According to r2SCAN+rVV10 with independent particles and r2SCAN+rVV10's gap, Ca2SbI [R-3m, rhombohedral] (gap: own, wavelength: 589, thickness: 500) has an electronic permittivity by independent particles of 6.71.